Computed values

MgHf₄S₈ (C2/m), neutral hafnium vacancy (V_{Hf}) (site 1 of 2), 26-atom supercell, elemental reference states
functional: DFT-HSE06
remark: doubtful: it includes the strain energy of another functional's geometry
defect formation enthalpy ΔH_f: 2.97 eV

ZrIr₂In (P4/mmm)
functional: rev-vdW-DF2
DOS within ~0.4 eV of E_F: 0.398 states/eV per atom

CoCu₂Al₃ (P3m1), (11-20) surface plane, 4.1 Å thick
functional: r²SCAN+rVV10
remark: doubtful: it includes the strain energy of another functional's geometry
surface energy: 1.70 J m⁻²

Sc₂NiAl₈ (P4/mmm), titanium-for-scandium substitution (Ti_{Sc}), site fraction 1/8
functional: rev-vdW-DF2
DOS within ~0.4 eV of E_F: 0.340 states/eV per atom

LaTi₂Rh₂ (I4/mmm), lutetium-for-lanthanum substitution (Lu_{La}), site fraction 1/5
functional: DFT-r2SCAN
substitution energy E_sub: 0.02 eV

La₆SiP₂Se₃ (C2/m), neutral phosphorus vacancy (V_{P}), 36 atoms/cell
functional: DFT-r2SCAN
average outward relaxation of the first-neighbor shell around the defect: 0.081 Å
maximum host-atom displacement: 0.093 Å

Hf7TiC8 (C2/m), Sc substituting for Hf (site 4 of 4), 14.3% Sc
functional: DFT-HSE06
DOS within ~0.4 eV of E_F: 0.172 states/eV per atom

GdTiO₃ (Pnma)
functional: PBEsol+DMFT
largest persistent d-electron local moment in the paramagnet: 0.668 μ_B
instantaneous d-shell moment (maximum over sites): 1.349 μ_B
quasiparticle mass enhancement factor m*/m_b: 2.754